First-principles data

CsAgS3 in No. 15 was studied in SCAN+rVV10, where its mean electron effective mass equals 0.50 m_e.
A neutral Ti-on-Zn antisite (Ti_Zn) (next to 1 Ti, 6 Zn and 7 Zr) in Zr5TiZn6 in No. 65 (36-atom supercell, referenced to the pure elements) was studied in DFT-LDA (remark: doubtful: it includes the strain energy of another functional's geometry), where its formation energy equals 0.9 eV.